* tetragonal BaAg3Sn in I4mm: DFT (r2SCAN) lattice constant a 5.017 angstrom, lattice parameter c 10.38 angstrom, theoretical density 7.366 g/cc, mean nearest-neighbor separation 2.921 angstrom, minimum interatomic distance 2.754 angstrom
* LaY2ScIn4 in R-3m: DFT (r2SCAN) lattice constant a 5.313 angstrom, lattice parameter c 26.24 angstrom, theoretical density 6.376 g/cc, mean nearest-neighbor separation 3.166 angstrom, minimum interatomic distance 3.144 angstrom
* tetragonal RuGa in P4/mmm, -1.5% biaxial strain in the (001) plane: DFT (PBEsol) lattice constant a 2.946 angstrom, lattice parameter c 3.037 angstrom
* orthorhombic ordered Cd0.875Zn0.125S in Amm2, Ga_Cd (site 2 of 5), substituted fraction x = 1/14: DFT (r2SCAN) lattice constant a 4.106 angstrom, b-axis length 8.227 angstrom, lattice parameter c 23.19 angstrom, average distance from the dopant site to its 4 nearest neighbors 2.355 angstrom, volume change per atom -0.381 %
* orthorhombic Ga3NP2 in Imm2: hybrid DFT (HSE06) lattice constant a 3.633 angstrom, b-axis length 10.96 angstrom, lattice parameter c 5.105 angstrom, theoretical density 4.658 g/cc, mean nearest-neighbor separation 2.101 angstrom, minimum interatomic distance 1.959 angstrom
* orthorhombic Pt3Si: DFT (r2SCAN) lattice constant a 5.660 angstrom, b-axis length 7.572 angstrom, lattice parameter c 5.539 angstrom
* tetragonal IrPt23Ag8 in P4/mmm: DFT (r2SCAN) lattice constant a 7.932 angstrom, lattice parameter c 7.925 angstrom
* orthorhombic CaZnSn in Cmc21: DFT (PBEsol) lattice constant a 4.623 angstrom, b-axis length 7.998 angstrom, lattice parameter c 7.421 angstrom, theoretical density 5.427 g/cc, mean nearest-neighbor separation 2.838 angstrom, mean separation ⟨d⟩ between calcium and its 14 closest neighbors 3.326 angstrom
* hexagonal Ti4AlN3 in P63/mmc, Ca_Ti (3-fold site), Ca doping level: 3.12%: DFT (r2SCAN) lattice constant a 2.992 angstrom, lattice parameter c 23.52 angstrom, average distance from the dopant site to its 3 nearest neighbors 2.278 angstrom, volume change per atom 1.335 %
* triclinic ordered In0.5Al1.5BAs3 in P1: DFT (r2SCAN) lattice constant a 3.858 angstrom, b-axis length 6.687 angstrom, lattice parameter c 10.38 angstrom
* tetragonal ordered Cd0.5Zn0.5GeAs2 in I-4: DFT (r2SCAN) lattice constant a 5.821 angstrom, lattice parameter c 11.29 angstrom, theoretical density 5.404 g/cc, mean nearest-neighbor separation 2.469 angstrom, mean separation ⟨d⟩ between germanium and its 4 closest neighbors 2.448 angstrom
* trigonal Li2IrBr6 in P-31m: r2SCAN+D3(BJ) lattice constant a 6.503 angstrom, lattice parameter c 6.050 angstrom, theoretical density 5.137 g/cc, mean nearest-neighbor separation 2.523 angstrom, mean separation ⟨d⟩ between bromine and its 3 closest neighbors 2.602 angstrom
* tetragonal Bi2O2Te (bismuth oxytelluride) in I4/mmm, Se_Te, substituted fraction x = 1/5: DFT (r2SCAN) lattice constant a 3.972 angstrom, lattice parameter c 12.70 angstrom, average distance from the dopant site to its 22 nearest neighbors 3.712 angstrom, volume change per atom -1.540 %
* trigonal CsK2ScP2O8 in P-3m1, Sr_K, substituted fraction x = 1/4: DFT (r2SCAN) lattice constant a 5.577 angstrom, lattice parameter c 7.689 angstrom, average distance from the dopant site to its 7 nearest neighbors 2.742 angstrom, volume change per atom 0.053 %
* Si2N2O in Cmc21, V substituting for Si, 1 in 16: DFT (r2SCAN) lattice constant a 8.958 angstrom, b-axis length 5.514 angstrom, lattice parameter c 4.877 angstrom, average distance from the dopant site to its 4 nearest neighbors 1.834 angstrom, volume change per atom 1.475 %
* tetragonal LaCu2Zn2 in I4/mmm, Pt_Cu, substituted fraction x = 1/10: DFT (r2SCAN) lattice constant a 4.102 angstrom, lattice parameter c 10.83 angstrom, average distance from the dopant site to its 5 nearest neighbors 2.604 angstrom, volume change per atom 0.703 %
* tetragonal ordered MgSn0.5Si0.5P2 in I-4, Bi_Sn, substituted fraction x = 1/8: hybrid DFT (HSE06) lattice constant a 5.801 angstrom, lattice parameter c 10.92 angstrom, average distance from the dopant site to its 4 nearest neighbors 2.673 angstrom, volume change per atom 0.700 %
* tetragonal SrLa2S2F4 in I4/mmm, Hf_La, substituted fraction x = 1/10: DFT (r2SCAN) lattice constant a 4.040 angstrom, lattice parameter c 19.67 angstrom, average distance from the dopant site to its 9 nearest neighbors 2.700 angstrom, volume change per atom -1.426 %
* triclinic TiSnPt2Se8 in P-1: r2SCAN+rVV10 lattice constant a 3.707 angstrom, b-axis length 6.522 angstrom, lattice parameter c 11.83 angstrom
* α-Ti in P63/mmc: DFT (r2SCAN) lattice constant a 2.936 angstrom, lattice parameter c 4.637 angstrom, theoretical density 4.593 g/cc, mean nearest-neighbor separation 2.872 angstrom, minimum interatomic distance 2.872 angstrom [lab value: a = 2.95, c = 4.68 Å (hcp (α), 293 K, X-ray diffraction), density 4.5 g/cm³ (α, hexagonal)]
* RbPt2S3 in R-3m, Ag substituting for Pt (6-fold site), 1 in 8: DFT (PBEsol) lattice constant a 7.126 angstrom, lattice parameter c 19.75 angstrom, average distance from the dopant site to its 6 nearest neighbors 2.509 angstrom, volume change per atom 0.533 %
* Ra2ScCuO4 in P4/mmm: DFT (r2SCAN) lattice constant a 4.202 angstrom, lattice parameter c 7.977 angstrom
* tetragonal NbNi4Al5 in P4/mmm: DFT (r2SCAN) lattice constant a 2.855 angstrom, lattice parameter c 15.58 angstrom
* tetragonal Ca2ZrPt3Ge4 in P-4m2, As_Ge (site 2 of 3), As doping level: 12.5%: DFT (r2SCAN) lattice constant a 4.240 angstrom, lattice parameter c 11.02 angstrom, average distance from the dopant site to its 4 nearest neighbors 2.527 angstrom, volume change per atom 0.688 %